DFT results

DFT-HSE06 gives the (110) surface of Ti3MoNi2 in P4/mmm (8.7 Å film) (remark: doubtful: it includes the strain energy of another functional's geometry) a surface energy γ of 2.1 J m⁻².